DFT results

According to HSE, intermetallic Ce2Pd2Cd (P4/mbm) (remark: doubtful: it includes the strain energy of another functional's geometry) has a formation energy from the elements of -1.10 eV per atom.